Calculated properties

Crystal, Symmetry, Method, ε1 at 633 nm, Imaginary part of the dielectric function at 633 nm
Zn3CoSc8, "P63mc, No. 186", r2SCAN meta-GGA, -1.2, 18
Ga2Au3La, "C2/m, No. 12", r2SCAN meta-GGA, -9.2, 16
AlCuMg, "Cmcm, No. 63", r2SCAN meta-GGA, -11, 29
CaAlB14, Imma, r2SCAN meta-GGA, 5.9, 2.3
ZnHfSc, "I4mm, No. 107", r2SCAN meta-GGA, -0.44, 17
ZnGa6Al2, P-6m2, r2SCAN meta-GGA, -59, 13
In2ZrHf, "Cmmm, No. 65", r2SCAN meta-GGA, 3.3, 17
Sn2InMg2Sr, "P-3m1, No. 164", r2SCAN meta-GGA, -5.6, 36
Zn6Au4Sc, "P-6m2, No. 187", r2SCAN meta-GGA, -19, 23
Al2Ir3Ti2, "R-3m, No. 166", r2SCAN meta-GGA, 11, 20
Ag2Zn4Ga, C2/m, r2SCAN meta-GGA, -16, 29
YAuIn, P-62m, r2SCAN meta-GGA, 2.8, 21